First-principles data

At the PET-MAD-S 1.6 (machine-learned potential) level, Cl6SnZr in No. 148 (+1.6% uniaxial strain along [0001]) shows a softest optical mode frequency at q = 0 (negative if unstable) of 30.02 cm-1.
According to DFT (LDA), Ba3PtO4 in I4/mmm (+0.5% biaxial strain in the (001) plane) has an E_strained − E_unstrained of 0.944 meV per atom and a mean in-plane stress (negative in compression) of 1.725 GPa.
At the DFT-r2SCAN level, O2Te in No. 43 (+3% shear strain between [100] and [010]) shows a softest optical mode frequency at q = 0 (negative if unstable) of 140.8 cm-1.
At the DFT-PBEsol level, AgBaSSeTeY in No. 36 shows an ε(0) of 17.1.